Relaxed structures from a DFT study of these cases:
- Mo(C6H6)2 adsorbed on a full inhibitor layer of butanethiol (bound by BuSH → C4H9S* + ½ H2; 6.1 per nm²) on bare W(110)
- the reaction Mo(C6H6)2 → C12H11Mo* + H* (by C-H scission) at a full inhibitor layer of butanethiol (bound by BuSH → C4H9S* + ½ H2; 6.1 per nm²) on bare W(110)
- the reaction Mo(C6H6)2 → Mo(C6H6)* + C6H6* at a full inhibitor layer of butanethiol (bound by BuSH → C4H9S* + ½ H2; 6.1 per nm²) on bare W(110)
- the reaction [C4H9S]* + Mo(C6H6)2 → [C4H9S]Mo(C6H6)* + C6H6 at a full inhibitor layer of butanethiol (bound by BuSH → C4H9S* + ½ H2; 6.1 per nm²) on bare W(110)
- Mo(C6H6)2 adsorbed on a full inhibitor layer of butanethiol (bound by BuSH → C4H9S* + ½ H2; 6.1 per nm²), less one molecule per cell, on bare W(110)
- the reaction Mo(C6H6)2 → C12H11Mo* + H* (by C-H scission) at a full inhibitor layer of butanethiol (bound by BuSH → C4H9S* + ½ H2; 6.1 per nm²), less one molecule per cell, on bare W(110)
- the reaction [C4H9S]* + Mo(C6H6)2 → [C4H9S]Mo(C6H6)* + C6H6 at a full inhibitor layer of butanethiol (bound by BuSH → C4H9S* + ½ H2; 6.1 per nm²), less one molecule per cell, on bare W(110)
- the reaction Mo(C6H6)2 → Mo(C6H6)* + C6H6* at a full inhibitor layer of butanethiol (bound by BuSH → C4H9S* + ½ H2; 6.1 per nm²), less one molecule per cell, on bare W(110)

They can include metastable forms and reference structures, such as a clean host or a free molecule. Learned potentials proposed many of the starting structures, and made any amorphous part.

A slab (C32H72S8W84), relaxed in r2SCAN+rVV10 with the first 42 atoms held:
196
Lattice="12.9382 0 0 -5.9863 11.47 0 0 0 27.5" pbc="T T F"
W 3.862 0.273 6
W 11.586 0.819 6
W 6.373 1.365 6
W 1.159 1.912 6
W 8.883 2.458 6
W 3.669 3.004 6
W -1.545 3.55 6
W 6.179 4.096 6
W 0.965 4.643 6
W 8.69 5.189 6
W 3.476 5.735 6
W -1.738 6.281 6
W 5.986 6.827 6
W 0.772 7.374 6
W 8.497 7.92 6
W 3.283 8.466 6
W -1.931 9.012 6
W 5.793 9.558 6
W 0.579 10.104 6
W -4.635 10.651 6
W 3.09 11.197 6
W 0 0 8.235
W 7.724 0.546 8.235
W 2.51 1.092 8.235
W 10.235 1.639 8.235
W 5.021 2.185 8.235
W -0.193 2.731 8.235
W 7.531 3.277 8.235
W 2.317 3.823 8.235
W 10.042 4.37 8.235
W 4.828 4.916 8.235
W -0.386 5.462 8.235
W 7.338 6.008 8.235
W 2.124 6.554 8.235
W -3.09 7.101 8.235
W 4.635 7.647 8.235
W -0.579 8.193 8.235
W 7.145 8.739 8.235
W 1.931 9.285 8.235
W -3.283 9.832 8.235
W 4.441 10.378 8.235
W -0.772 10.924 8.235
W 5.78 9.579 10.441
W 3.86 0.266 10.485
W 11.598 0.822 10.474
W 6.371 1.356 10.463
W 1.154 1.916 10.478
W 8.869 2.468 10.458
W 3.675 3 10.481
W -1.568 3.54 10.478
W 6.163 4.096 10.467
W 0.961 4.62 10.467
W 8.689 5.21 10.486
W 3.471 5.732 10.466
W -1.731 6.275 10.46
W 5.974 6.83 10.477
W 0.773 7.366 10.459
W 8.497 7.929 10.468
W 3.284 8.47 10.466
W -1.926 8.995 10.491
W 0.585 10.103 10.475
W -4.611 10.647 10.456
W 3.111 11.219 10.473
W 7.713 0.536 12.648
W 7.535 3.274 12.634
W 10.04 4.369 12.639
W -0.411 5.459 12.627
W 2.135 6.547 12.599
W 4.623 7.625 12.629
W 7.111 8.756 12.596
W 1.927 9.234 12.614
W 4.401 10.314 12.649
W -5.969 11.466 12.615
W 2.524 1.077 12.693
W 5.003 2.188 12.653
W -0.181 2.768 12.704
W 2.297 3.831 12.668
W 4.813 4.943 12.725
W 7.277 5.948 12.664
W -0.552 8.207 12.664
W -3.257 9.885 12.702
W -0.718 10.887 12.723
W 10.217 1.648 12.756
W -3.088 7.112 12.768
S 11.34 0.211 14.379
S 8.054 7.489 14.369
S 9.107 3.022 14.514
S -1.368 6.76 14.5
S 1.199 2.941 14.714
S 4.575 3.47 14.682
S -3.779 11.139 14.73
S 6.624 0.119 14.758
H 1.259 9.291 15.302
H 2.612 10.42 15.447
H 0.493 5.072 15.672
C 1.557 10.273 15.694
H 6.546 4.396 15.785
H 3.786 1.084 15.882
H 10.783 4.073 15.917
H 2.212 4.714 15.946
H 9.261 4.988 15.879
H -1.687 10.865 15.937
C 9.696 3.993 16.015
C 1.2 4.3 15.986
H -1.435 8.654 15.968
C 3.445 0.06 16.061
C 11.123 0.658 16.146
H 6.29 2.665 16.129
C 5.805 3.644 16.062
C -0.969 7.67 16.08
H 0.117 7.792 16.066
C 8.181 8 16.133
H 7.977 9.072 16.097
H 11.53 1.67 16.215
H 10.037 0.702 16.262
H -3.713 7.859 16.41
H 6.2 7.423 16.728
H 7.421 6.197 17.046
H 5.386 10.189 17.048
H 6.856 11.159 16.991
C 7.235 7.277 17.064
C 1.337 10.392 17.19
C 5.776 11.207 17.161
H 8.184 3.163 17.293
C 9.261 3.345 17.317
H 4.101 3.4 17.333
C 5.035 3.977 17.331
H 4.736 5.033 17.317
H -2.486 6.696 17.272
C -1.421 6.936 17.326
H 9.735 2.368 17.421
H -0.172 3.486 17.439
C 0.899 3.722 17.358
H -0.905 5.974 17.387
H 0.296 10.158 17.439
C -3.178 11.383 17.43
H 1.902 0.529 17.482
H 1.426 2.764 17.464
H 1.493 11.438 17.489
H -3.503 10.345 17.585
H 3.305 9.668 17.673
H 2.063 8.443 17.768
C 2.272 9.495 17.998
H 4.051 1.368 18.398
H 2.397 4.808 18.442
H 0.846 5.612 18.414
H 7.287 8.915 18.435
C 3.76 0.324 18.55
C 9.617 4.185 18.542
H -2.265 4.467 18.493
C 1.319 4.63 18.512
H 9.053 5.125 18.519
C 7.419 7.831 18.474
H -1.672 8.722 18.493
H -1.3 11.214 18.476
C 11.456 0.283 18.558
H 11.875 1.294 18.635
H 6.141 2.623 18.574
C 5.799 3.665 18.611
C -1.143 7.764 18.578
H -0.076 8.01 18.611
H 10.369 0.396 18.657
H 6.705 4.278 18.657
H 8.457 7.666 18.791
H 5.428 7.351 19.181
C 6.468 7.233 19.499
C 2.155 9.745 19.497
H 6.652 6.167 19.634
H 5.54 9.901 19.678
H 2.43 10.775 19.738
H 7.071 10.785 19.66
C 5.985 10.898 19.704
H 1.13 9.591 19.845
C 3.15 0.145 19.933
H 9.978 2.557 19.924
H 8.311 3.131 19.925
H 4.083 3.225 19.86
C 9.353 3.45 19.851
C 4.959 3.88 19.863
C 0.98 4.02 19.865
H 4.597 4.909 19.923
H -2.61 6.834 19.886
C -1.543 7.066 19.872
H 2.239 0.74 20.04
H 1.476 3.053 19.987
H -0.097 3.846 19.96
H -1.001 6.126 19.996
H 2.806 9.084 20.072
H -3.107 10.569 20.108
H 6.578 7.716 20.472
H 3.842 0.447 20.721
H 9.573 4.082 20.714
H 1.291 4.661 20.692
H -1.327 7.693 20.74
H 5.737 11.347 20.669
H 5.528 3.673 20.772

A slab (C32H72S8W84), relaxed in r2SCAN+rVV10 with the first 42 atoms held:
196
Lattice="12.9382 0 0 -5.9863 11.47 0 0 0 27.5" pbc="T T F"
W 3.862 0.273 6
W 11.586 0.819 6
W 6.373 1.365 6
W 1.159 1.912 6
W 8.883 2.458 6
W 3.669 3.004 6
W -1.545 3.55 6
W 6.179 4.096 6
W 0.965 4.643 6
W 8.69 5.189 6
W 3.476 5.735 6
W -1.738 6.281 6
W 5.986 6.827 6
W 0.772 7.374 6
W 8.497 7.92 6
W 3.283 8.466 6
W -1.931 9.012 6
W 5.793 9.558 6
W 0.579 10.104 6
W -4.635 10.651 6
W 3.09 11.197 6
W 0 0 8.235
W 7.724 0.546 8.235
W 2.51 1.092 8.235
W 10.235 1.639 8.235
W 5.021 2.185 8.235
W -0.193 2.731 8.235
W 7.531 3.277 8.235
W 2.317 3.823 8.235
W 10.042 4.37 8.235
W 4.828 4.916 8.235
W -0.386 5.462 8.235
W 7.338 6.008 8.235
W 2.124 6.554 8.235
W -3.09 7.101 8.235
W 4.635 7.647 8.235
W -0.579 8.193 8.235
W 7.145 8.739 8.235
W 1.931 9.285 8.235
W -3.283 9.832 8.235
W 4.441 10.378 8.235
W -0.772 10.924 8.235
W 3.862 0.27 10.459
W 11.584 0.827 10.472
W 6.377 1.356 10.457
W 1.157 1.905 10.514
W 8.864 2.469 10.451
W 3.669 2.992 10.465
W -1.541 3.549 10.479
W 6.171 4.096 10.468
W 0.956 4.634 10.504
W 8.685 5.186 10.464
W 3.469 5.723 10.503
W -1.757 6.278 10.453
W 5.98 6.822 10.473
W 0.782 7.37 10.485
W 8.484 7.917 10.456
W 3.276 8.456 10.454
W -1.921 9.003 10.452
W 5.79 9.568 10.491
W 0.579 10.095 10.473
W -4.633 10.641 10.458
W 3.091 11.189 10.47
W 7.746 0.556 12.622
W 10.186 1.601 12.6
W 5.033 2.161 12.636
W 4.839 4.917 12.63
W -0.437 5.405 12.649
W -3.094 7.09 12.65
W -0.586 8.202 12.638
W 7.137 8.731 12.636
W -3.278 9.811 12.612
W 4.434 10.345 12.608
W 2.527 1.063 12.65
W -0.208 2.705 12.689
W 7.543 3.27 12.672
W 10.043 4.385 12.676
W 7.328 6.015 12.653
W 2.154 6.637 12.68
W 4.613 7.625 12.701
W 1.911 9.273 12.704
W -0.77 10.925 12.664
W 2.325 3.726 12.774
W -5.953 11.416 12.763
S 11.691 1.233 14.442
S 1.229 5.243 14.406
S 4.163 3.433 14.514
S 6.268 7.31 14.491
S 0.863 10.627 14.486
S -4.206 10.982 14.528
S -1.67 7.258 14.635
S 8.948 3.477 14.704
H 7.147 1.208 15.738
H 5.904 4.587 15.721
H -2.301 9.359 15.709
H 3.604 0.447 15.81
H 2.246 1.586 15.762
H 7.993 5.465 15.786
H 6.558 9.355 15.754
H 8.53 0.105 15.919
C 7.439 0.174 15.946
C 2.52 0.54 15.927
H -1.361 3.042 15.979
C 4.865 4.368 15.979
C 8.813 4.783 16.026
H 4.31 5.309 16.029
H 9.746 5.351 15.981
H 7.924 8.234 15.972
C 6.833 8.318 15.967
C -1.677 8.517 16.012
C -0.933 2.041 16.084
H -0.405 5.108 16.119
C 0.615 5.498 16.139
H -0.643 8.865 16.075
H 0.152 2.117 16.183
H 0.561 6.588 16.209
H 10.284 1.255 17.088
H 5.376 2.645 17.149
H 1.501 3.817 17.142
H 11.694 0.214 17.176
C 11.371 1.262 17.219
C 4.732 3.53 17.234
C 6.196 7.801 17.24
H 5.105 7.884 17.161
C 0.865 11.116 17.238
H -0.231 11.171 17.192
C -3.975 11.459 17.246
H 0.919 0.059 17.277
H 3.709 3.15 17.311
C 1.421 4.903 17.266
H 2.438 5.304 17.266
H -3.204 7.75 17.329
C -2.114 7.872 17.315
H 1.118 10.054 17.346
H -3.745 10.389 17.304
H 9.361 3.265 17.439
H 7.654 3.627 17.422
C 8.645 4.093 17.369
H 6.417 6.734 17.351
H -1.701 6.857 17.371
H 7.14 1.478 18.33
H 3.696 0.666 18.404
H 2.344 1.772 18.397
H 6.084 4.71 18.431
H 6.445 9.618 18.366
H 8.448 0.329 18.494
C 7.356 0.411 18.456
C 2.602 0.708 18.454
C 5.071 4.303 18.505
H -0.305 4.873 18.547
H 9.868 5.446 18.491
H 8.176 5.878 18.493
H 7.778 8.497 18.522
C -1.653 8.646 18.546
C 6.684 8.554 18.475
H -0.559 8.698 18.538
H -1.997 9.684 18.482
H -0.105 1.917 18.649
C 11.741 1.862 18.572
H 11.385 2.898 18.615
C 8.861 5.023 18.558
C 0.732 5.226 18.594
H 4.408 5.173 18.583
H 0.675 6.315 18.707
H 11.502 0.032 19.712
H 10.087 1.083 19.74
C 11.179 1.076 19.749
H 5.642 2.596 19.714
H 1.471 3.529 19.724
H 4.992 8.071 19.742
C 2.115 0.132 19.777
C 4.951 3.441 19.755
C 1.424 4.618 19.805
C 6.083 8.014 19.766
C 0.768 11.379 19.762
H -0.323 11.461 19.75
H 1.028 0.209 19.861
H 3.943 3.033 19.855
C 8.692 4.321 19.899
H 2.447 4.987 19.902
H 6.355 6.965 19.913
H -3.219 7.956 19.885
C -2.127 8.019 19.85
H 1.015 10.327 19.928
H -3.611 10.545 19.864
H 9.399 3.492 19.995
H 7.688 3.906 20.006
H -1.741 7.002 19.956
H 7.122 0.477 20.62
H 2.555 0.656 20.629
H 6.429 8.574 20.637
H 11.507 1.494 20.703
H 5.173 4.01 20.661
H 0.893 4.858 20.728
H 8.864 5.004 20.734
H -1.797 8.595 20.717

A slab (C44H84MoS8W84), relaxed in r2SCAN+rVV10 with the first 42 atoms held:
221
Lattice="12.9382 0 0 -5.9863 11.47 0 0 0 32.5" pbc="T T F"
W 3.862 0.273 6
W 11.586 0.819 6
W 6.373 1.365 6
W 1.159 1.912 6
W 8.883 2.458 6
W 3.669 3.004 6
W -1.545 3.55 6
W 6.179 4.096 6
W 0.965 4.643 6
W 8.69 5.189 6
W 3.476 5.735 6
W -1.738 6.281 6
W 5.986 6.827 6
W 0.772 7.374 6
W 8.497 7.92 6
W 3.283 8.466 6
W -1.931 9.012 6
W 5.793 9.558 6
W 0.579 10.104 6
W -4.635 10.651 6
W 3.09 11.197 6
W 0 0 8.235
W 7.724 0.546 8.235
W 2.51 1.092 8.235
W 10.235 1.639 8.235
W 5.021 2.185 8.235
W -0.193 2.731 8.235
W 7.531 3.277 8.235
W 2.317 3.823 8.235
W 10.042 4.37 8.235
W 4.828 4.916 8.235
W -0.386 5.462 8.235
W 7.338 6.008 8.235
W 2.124 6.554 8.235
W -3.09 7.101 8.235
W 4.635 7.647 8.235
W -0.579 8.193 8.235
W 7.145 8.739 8.235
W 1.931 9.285 8.235
W -3.283 9.832 8.235
W 4.441 10.378 8.235
W -0.772 10.924 8.235
W 5.815 9.548 10.446
W 3.08 11.198 10.446
W 3.865 0.269 10.469
W 11.58 0.826 10.489
W 6.373 1.37 10.454
W 1.165 1.914 10.498
W 8.868 2.448 10.489
W 3.67 2.996 10.46
W -1.552 3.536 10.484
W 6.176 4.101 10.462
W 0.952 4.638 10.485
W 8.691 5.179 10.472
W 3.468 5.726 10.5
W -1.76 6.277 10.456
W 5.98 6.818 10.473
W 0.771 7.368 10.473
W 8.501 7.915 10.459
W 3.285 8.458 10.457
W -1.922 9.004 10.463
W 0.568 10.118 10.467
W -4.63 10.652 10.469
W 2.535 1.079 12.634
W 5.023 2.187 12.605
W 4.825 4.927 12.622
W -0.429 5.399 12.623
W 7.321 6.031 12.647
W 7.154 8.745 12.59
W -3.268 9.817 12.643
W 4.483 10.342 12.595
W 7.747 0.562 12.711
W 10.241 1.53 12.741
W -0.202 2.721 12.701
W 7.529 3.295 12.674
W 10.037 4.379 12.677
W 2.143 6.603 12.689
W -3.079 7.102 12.674
W 4.597 7.639 12.728
W -0.592 8.205 12.67
W 1.902 9.238 12.654
W -0.754 10.915 12.68
W 6.976 11.42 12.705
W 2.306 3.76 12.762
S 1.184 5.24 14.419
S 4.039 3.414 14.505
S 6.337 7.366 14.489
S -4.239 11.094 14.493
S 11.834 1.581 14.627
Mo 2.924 10.428 14.551
S 8.814 3.619 14.706
S -1.729 7.331 14.705
S 0.592 11.322 14.775
H 5.549 5.153 15.369
H 2.139 8.451 15.39
H 8.173 8.479 15.538
H 3.452 0.859 15.704
H 1.892 1.716 15.718
H 5.482 1.78 15.709
H 3.854 5.471 15.735
H 8.768 5.86 15.686
H 6.691 9.448 15.701
H -1.572 3.607 15.793
C 4.631 4.709 15.752
C 7.12 8.449 15.819
C 2.378 0.749 15.867
H -1.339 9.419 15.883
C 8.412 4.882 16.018
H -3.033 8.962 15.97
C 6.301 1.16 16.071
H 7.207 1.774 16.092
C 11.434 2.574 16.134
H 7.325 4.904 16.097
H 0.422 6.604 16.122
C -2.017 8.581 16.062
C 0.663 5.543 16.172
H -0.273 4.993 16.284
H 4.299 7.77 16.349
H 10.431 2.242 16.399
C 2.343 8.611 16.467
H 0.385 9.345 16.861
H 4.476 11.263 16.858
C 3.539 8.161 17.018
H 0.413 2.843 17.064
H 5.768 3.481 17.066
C 4.841 4.056 17.105
H 2.541 5.85 17.108
H 7.069 6.783 17.143
C 2.042 0.107 17.193
H 10.135 4.558 17.232
C 6.894 7.857 17.191
H -5.014 11.346 17.21
C -0.551 2.379 17.29
H 4.033 3.337 17.289
H 1.943 4.207 17.293
C 9.056 4.427 17.318
C 1.646 5.261 17.28
C 1.324 9.05 17.303
H -3.423 10.62 17.256
H -0.927 11.401 17.316
C 6 0.491 17.403
H -0.363 1.314 17.436
H 8.885 3.351 17.444
H -0.807 7.399 17.388
C -1.783 7.886 17.395
H -2.505 7.067 17.5
H 5.857 7.997 17.462
H 0.79 11.226 17.599
H 8.526 1.039 17.748
C 4.341 11.376 17.933
H 5.688 5.786 18.044
H -4.144 8.092 18.115
H 7.834 9.528 18.181
H 1.89 1.925 18.329
C 4.91 5.054 18.257
H 3.984 5.621 18.284
C 7.779 8.444 18.281
C 9.24 0.603 18.435
C 2.402 0.962 18.401
H 3.469 1.184 18.373
H -1.321 4.028 18.417
C 3.712 8.185 18.397
H 6.124 10.301 18.408
H 5.128 2.125 18.502
H 8.789 6.207 18.475
H -1.069 9.566 18.524
C 5.932 1.408 18.617
C -1.153 2.96 18.567
H 7.467 5.076 18.585
C 8.555 5.147 18.558
C 1.031 5.669 18.623
H 0.812 6.736 18.581
C -1.845 8.804 18.611
H -2.783 9.356 18.617
H 6.848 2.008 18.674
H 10.794 2.529 18.706
H 0.069 5.17 18.74
C 1.515 9.098 18.679
H 4.627 7.822 18.844
C 5.279 10.844 18.807
C 2.712 8.669 19.226
H 0.729 9.455 19.33
C 5.15 4.45 19.636
C 2.051 0.295 19.726
H 0.67 3.128 19.743
H 6.119 3.954 19.709
C 7.331 8.093 19.695
H 0.997 0.01 19.752
C 9.095 0.771 19.809
C -0.345 2.744 19.834
C 1.89 5.395 19.85
H 7.227 7.015 19.831
H 4.788 0.074 19.886
C 5.713 0.652 19.922
H 4.385 3.712 19.89
H 2.278 4.375 19.851
C 9.121 4.621 19.871
H 10.196 4.79 19.943
H 2.742 6.071 19.906
C -1.705 8.051 19.927
H 6.364 8.544 19.924
H -3.349 10.858 19.886
H 8.953 3.546 19.974
H -2.517 7.328 20.047
H -0.765 7.497 19.973
H -0.283 1.686 20.078
H 0.542 11.429 20.13
H 8.258 1.332 20.203
C 5.135 11.005 20.178
H 2.865 8.702 20.298
H 5.119 5.229 20.402
H 8.048 8.455 20.436
H 2.235 0.963 20.57
C 10.032 0.236 20.682
H -0.815 3.25 20.682
H 8.65 5.118 20.723
H 5.637 1.342 20.767
H 1.304 5.525 20.763
H -1.736 8.731 20.783
H 5.876 10.595 20.856
H 9.921 0.376 21.751

A slab (C38H78MoS8W84), relaxed in r2SCAN+rVV10 with the first 42 atoms held:
209
Lattice="12.9382 0 0 -5.9863 11.47 0 0 0 32.5" pbc="T T F"
W 3.862 0.273 6
W 11.586 0.819 6
W 6.373 1.365 6
W 1.159 1.912 6
W 8.883 2.458 6
W 3.669 3.004 6
W -1.545 3.55 6
W 6.179 4.096 6
W 0.965 4.643 6
W 8.69 5.189 6
W 3.476 5.735 6
W -1.738 6.281 6
W 5.986 6.827 6
W 0.772 7.374 6
W 8.497 7.92 6
W 3.283 8.466 6
W -1.931 9.012 6
W 5.793 9.558 6
W 0.579 10.104 6
W -4.635 10.651 6
W 3.09 11.197 6
W 0 0 8.235
W 7.724 0.546 8.235
W 2.51 1.092 8.235
W 10.235 1.639 8.235
W 5.021 2.185 8.235
W -0.193 2.731 8.235
W 7.531 3.277 8.235
W 2.317 3.823 8.235
W 10.042 4.37 8.235
W 4.828 4.916 8.235
W -0.386 5.462 8.235
W 7.338 6.008 8.235
W 2.124 6.554 8.235
W -3.09 7.101 8.235
W 4.635 7.647 8.235
W -0.579 8.193 8.235
W 7.145 8.739 8.235
W 1.931 9.285 8.235
W -3.283 9.832 8.235
W 4.441 10.378 8.235
W -0.772 10.924 8.235
W -1.761 6.286 10.444
W 3.3 8.455 10.448
W 0.545 10.122 10.429
W 3.861 0.282 10.471
W 11.583 0.819 10.478
W 6.382 1.366 10.466
W 1.161 1.904 10.517
W 8.864 2.458 10.463
W 3.681 2.997 10.463
W -1.54 3.544 10.476
W 6.177 4.1 10.464
W 0.959 4.64 10.485
W 8.692 5.181 10.467
W 3.468 5.727 10.52
W 5.983 6.818 10.482
W 0.773 7.359 10.466
W 8.49 7.916 10.462
W -1.932 9.008 10.468
W 5.816 9.56 10.475
W -4.623 10.642 10.464
W 3.086 11.192 10.454
W 2.536 1.081 12.649
W 10.244 1.579 12.629
W 5.048 2.173 12.624
W 4.847 4.922 12.649
W -0.418 5.432 12.607
W 7.327 6.017 12.642
W 7.148 8.736 12.627
W 1.842 9.235 12.556
W -3.289 9.831 12.634
W 7.777 0.533 12.705
W -0.185 2.762 12.671
W 7.567 3.266 12.674
W 10.059 4.387 12.665
W 2.141 6.62 12.737
W -3.082 7.096 12.676
W -0.625 8.197 12.668
W 4.434 10.326 12.677
W -0.737 10.913 12.669
W 2.344 3.761 12.768
W 4.604 7.648 12.755
W 6.953 11.435 12.789
S 1.135 5.101 14.42
S 11.785 1.321 14.475
S 4.116 3.464 14.511
S 6.359 7.301 14.511
S -4.235 11.127 14.536
Mo 2.854 9.75 14.595
S 8.952 3.507 14.691
S -1.742 7.346 14.72
S 0.753 11.116 14.746
H 3.03 1.522 15.521
H 1.775 7.885 15.464
H 5.364 5.242 15.644
H 7.268 9.332 15.557
H 8.852 5.737 15.665
H 4.644 11.189 15.744
H -3.095 9.061 15.812
C 2.195 0.919 15.877
H 1.306 1.553 15.932
H 7.221 1.743 15.857
H -0.243 3.837 15.862
H 8.2 7.856 15.9
C 7.201 8.292 15.881
C 10.919 0.749 16.019
H 5.521 1.257 16.045
C 4.55 4.586 15.957
C 8.556 4.748 16.02
C -2.139 8.595 16.041
H -1.38 9.381 15.988
C 6.555 0.908 16.095
H 10.027 1.379 16.068
H 7.471 4.727 16.15
C 0.312 4.762 16.055
H 3.648 5.186 16.076
H -0.403 5.585 16.133
H 4.049 7.375 16.307
C 2.033 8.064 16.519
C 3.293 7.726 17.002
H 0.081 8.749 17.01
H 5.907 3.402 17.125
C 2.514 0.231 17.191
H 12.616 0.159 17.193
H 1.892 3.819 17.175
C 4.893 3.8 17.208
H 10.329 4.644 17.238
C 6.485 8.164 17.205
H 5.559 8.74 17.161
H -2.439 11.337 17.17
C 11.737 0.807 17.284
H 4.233 2.93 17.287
C 9.278 4.334 17.294
C 1.207 4.669 17.268
H -4.101 10.812 17.299
C 6.892 0.265 17.425
H -0.834 1.829 17.434
H 9.292 3.237 17.359
H 1.815 5.573 17.354
H 6.207 7.115 17.366
H -3.025 7.192 17.396
H -1.287 7.192 17.437
C -2.155 7.859 17.374
C 1.041 8.471 17.408
H 1.898 11.267 17.364
H 0.204 10.917 17.615
H 2.881 2.061 18.267
H 8.305 8.153 18.322
H 7.526 9.716 18.264
C 2.305 1.142 18.4
H 1.256 1.453 18.436
H 7.541 2.06 18.42
H 5.446 5.508 18.382
C 3.546 7.804 18.37
C 7.333 8.645 18.377
H 4.58 10.822 18.363
C 10.899 0.39 18.492
H 9.988 0.999 18.516
H -0.261 3.625 18.461
C 0.358 4.527 18.533
C 4.754 4.664 18.46
H 3.752 5.1 18.469
H 8.6 5.968 18.535
C 6.851 1.226 18.603
H 7.586 4.546 18.588
C 8.631 4.874 18.564
H -0.342 5.369 18.578
C -2.162 8.768 18.597
H -3.03 9.423 18.566
H -1.297 9.44 18.554
H 5.853 1.666 18.665
H 4.515 7.529 18.755
C 1.291 8.528 18.769
C 2.552 8.195 19.253
H 0.516 8.843 19.456
H 3.754 0.213 19.724
C 2.698 0.496 19.722
C 11.651 0.543 19.807
H 1.894 3.653 19.794
C 4.994 3.944 19.781
C 9.348 4.406 19.823
C 1.188 4.488 19.808
H 10.39 4.737 19.826
C 6.732 8.391 19.754
H 6.575 11.408 19.816
H 8.17 0.076 19.891
C 7.187 0.554 19.928
H 4.349 3.067 19.882
H 9.351 3.313 19.883
H 6.027 3.605 19.88
H 1.765 5.409 19.922
H 6.537 7.325 19.908
C -2.157 7.989 19.904
H 5.793 8.931 19.892
H -3.872 11.061 19.913
H 11.946 1.584 19.969
H -1.3 7.312 19.959
H -3.059 7.377 19.998
H 0.47 11.247 20.164
H 2.757 8.236 20.317
H 7.417 8.716 20.541
H 2.531 1.178 20.559
H 4.78 4.608 20.622
H 11.038 0.234 20.657
H 0.555 4.376 20.691
H 8.873 4.789 20.729
H 7.188 1.271 20.752
H -2.117 8.654 20.77
